IrIn8O8 in I4/mmm, neutral O vacancy, 34-atom cell, from the pure elements / SevenNet-0 (machine-learned potential) / defect formation enthalpy ΔHf 2.9 eV
La1 Mg1 Rh4 in No. 216, neutral rhodium vacancy, 24-atom supercell, elemental reference states / PET-OMAD-S (machine-learned potential) / defect formation enthalpy ΔHf 1.1 eV
O8 Sc1 Ta2 Y1 in No. 3, neutral interstitial hydrogen atom, 24-atom supercell, elemental reference states / GGA-PBEsol / defect formation enthalpy ΔHf 1.7 eV
HfFe6Zn6 in C2/m, neutral Fe vacancy (site 2 of 2), 26-atom cell, from the pure elements / r²SCAN / defect formation enthalpy ΔHf 1.3 eV
As1 Rh2 Si1 Sr1 in No. 107, neutral silicon vacancy, 25-atom supercell, elemental reference states / r²SCAN / defect formation enthalpy ΔHf 2.2 eV
Ag1 Ni1 O4 Pt1 in No. 74, neutral oxygen vacancy (next to 1 Ag, 1 Ni and 2 Pt), 28-atom supercell, elemental reference states / HSE (remark: doubtful: it includes the strain energy of another functional's geometry) / defect formation enthalpy ΔHf 1.8 eV
In5 N2 P3 in No. 8, neutral phosphorus vacancy (site 3 of 3), 30-atom supercell, elemental reference states / LDA (remark: doubtful: it includes the strain energy of another functional's geometry) / defect formation enthalpy ΔHf 2.0 eV
Ca1 Sn2 Zn2 in No. 129, neutral zinc-on-tin antisite defect (4-fold site), 30-atom supercell, elemental reference states / HSE (remark: doubtful: it includes the strain energy of another functional's geometry) / defect formation enthalpy ΔHf -0.2 eV
Mo6SnSe8 in R-3, neutral Se vacancy (3-fold site), 30-atom cell, from the pure elements / HSE (remark: doubtful: it includes the strain energy of another functional's geometry) / defect formation enthalpy ΔHf 2.5 eV
Ba2 N3 V1 in No. 63, neutral nitrogen vacancy (5-fold site), 36-atom supercell, elemental reference states / GGA-PBEsol / defect formation enthalpy ΔHf 2.5 eV
natisite-type Na2TiGeO5, neutral titanium vacancy, 36-atom supercell, elemental reference states / HSE (remark: doubtful: it includes the strain energy of another functional's geometry) / defect formation enthalpy ΔHf 17.3 eV
As3 In8 N5 in No. 156, neutral indium vacancy (site 4 of 8), 48-atom supercell, elemental reference states / PBEsol+D3(BJ) (remark: doubtful: it includes the strain energy of another functional's geometry) / defect formation enthalpy ΔHf -0.2 eV
Pd3AgSe6 in R3, neutral Se-on-Pd antisite (site 2 of 3), 40-atom cell, from the pure elements / vdW-DF-C09 (remark: doubtful: it includes the strain energy of another functional's geometry) / defect formation enthalpy ΔHf 1.6 eV
Cu6 Ge2 Y1 in No. 123, neutral interstitial boron atom, 36-atom supercell, elemental reference states / LDA (remark: doubtful: it includes the strain energy of another functional's geometry) / defect formation enthalpy ΔHf 1.1 eV
Cd1 S6 Zn5 in No. 8, neutral sulfur vacancy (site 2 of 6), 24-atom supercell, elemental reference states / HSE (remark: doubtful: it includes the strain energy of another functional's geometry) / defect formation enthalpy ΔHf 3.3 eV
O4 Si1 Ti1 in No. 186, neutral titanium vacancy, 36-atom supercell, elemental reference states / r²SCAN / defect formation enthalpy ΔHf 17.8 eV
Ge7 Y4 in No. 4, neutral germanium vacancy (site 4 of 4), 44-atom supercell, Y-rich conditions / PET-MAD-S 1.6 (machine-learned potential) (remark: doubtful) / defect formation enthalpy ΔHf -1.3 eV
Al1 N4 Nb1 W2 in No. 6, neutral nitrogen vacancy (site 1 of 4), 32-atom supercell, elemental reference states / PET-OMAD-S (machine-learned potential) / defect formation enthalpy ΔHf 2.3 eV
NbW5Mo2 in I4/mmm, neutral W vacancy (next to 8 W), 32-atom cell, from the pure elements / MACE-MPA-0 (machine-learned potential) / defect formation enthalpy ΔHf 4.0 eV
Ge1 O8 Sn6 in No. 186, neutral germanium self-interstitial, 30-atom supercell, elemental reference states / MACE-MPA-0 (machine-learned potential) / defect formation enthalpy ΔHf 1.1 eV
F2 O2 Pd1 in No. 2, neutral fluorine vacancy (site 2 of 2), 30-atom supercell, elemental reference states / rVV10 / defect formation enthalpy ΔHf 2.9 eV
ordered PbSe0.25Te0.75 in No. 6, neutral selenium-on-tellurium antisite defect (site 1 of 3), 32-atom supercell, elemental reference states / HSE / defect formation enthalpy ΔHf -0.2 eV
Ba2 Bi5 Ga1 in No. 107, neutral interstitial nitrogen atom, 32-atom supercell, elemental reference states / LDA (remark: doubtful: it includes the strain energy of another functional's geometry) / defect formation enthalpy ΔHf 0.5 eV
BaMg7Al5 in Cm, neutral Mg vacancy (next to 6 Al, 1 Ba and 7 Mg), 26-atom cell, from the pure elements / PET-OMAD-S (machine-learned potential) / defect formation enthalpy ΔHf 1.0 eV